{"formula": "otherwise adsorbate-free Si(001)-(2×1)", "case": "reaction H* + H* → H2(g) (recombinative desorption) at neighbouring atoms of two dimers in one row (Ge-H and Ge-H), surface cell area 2.36 nm²", "xc": "rev-vdW-DF2//r²SCAN+rVV10", "remark": "r2SCAN+rVV10 missed its lab check on barriers; a state with two lone dangling bonds may have a lower, spin-polarized form", "forward reaction barrier, E_a,fwd [eV]": 1.39, "reverse activation barrier measured from the adsorbed final state [eV]": 0.78}
{"formula": "B solute at the CSL-matched Cu(111)‖Ru(0001) interface", "case": "A = 0.72 nm² per solute, coincidence lattice of 13:12 surface meshes, azimuthal rotation 16.1°, Ru strained by -2.7% and -2.7%", "xc": "DFT (r2SCAN)", "remark": "not checked against measurements; an idealized interface, with no sites tried inside the Ru; the conductor would break within itself first", "free-surface segregation energy from an interstitial site in bulk Cu (negative if bound) (solute on the Ru fracture surface) [eV]": -1.56}